First-principles data

aqueous reaction H2O2 + H8Si4 (SMILES [SiH2]1[SiH2][SiH2][SiH2]1) → H2O + H8OSi4 (SMILES O1[SiH2][SiH2][SiH2][SiH2]1), solutes in molecular (undissociated) form, 1 M in pure water, implicit solvation only; LC-ωPBE-D3(BJ)/SMD//B3LYP-D4 (remark: checked against only a few measurements); Gibbs energy of reaction at 25 °C: -512.4 kJ/mol
reaction of H2O with SiF(OH)3 in water to give HF and Si(OH)4, solutes in molecular (undissociated) form, 1 M in pure water, implicit solvation only; DLPNO-CCSD(T)/CBS//B3LYP-D4 plus ωB97M-V/SMD solvation (remark: checked against only a few measurements; the continuum hydrates HF too weakly); Gibbs energy of reaction at 25 °C: 35.1 kJ/mol
aqueous-phase reaction of H3PO4 with Ge(OH)3(OSiH3) to form P(O)(OH)2(OGe(OH)3) and SiH3(OH), solutes in molecular (undissociated) form, 1 M in pure water, implicit solvation only; ωB97M-V/SMD//B3LYP-D4 (remark: checked against only a few measurements); Gibbs energy of reaction at 25 °C: 6.5 kJ/mol; electronic energy of reaction: -1.8 kJ/mol
reaction of H2O with GeH2F(GeH3) in water to give GeH4 and GeH2F(OH), solutes in molecular (undissociated) form, 1 M in pure water, implicit solvation only; r²SCAN-D4/SMD//B3LYP-D4 (remark: checked against only a few measurements); Gibbs energy of reaction at 25 °C: -16.0 kJ/mol